{"compound": "corundum-type In2O3", "space_group": "R-3c", "system": "(0001) surface, 4.8 Å film", "method": "HSE06@PBE", "calculated Eg^dir [eV]": 2.748, "lab value": "bulk In2O3 (bixbyite, Ia-3): band gap 2.9 eV"}
{"compound": "AlYO3", "space_group": "P3m1, no. 156", "method": "PBE", "remark": "doubtful: it includes the strain energy of another functional's geometry", "heat of formation [eV atom⁻¹]": -3.01, "lab value": "AlYO3 (perovskite, Pnma): formation enthalpy -1813.4 kJ/mol (298 K)"}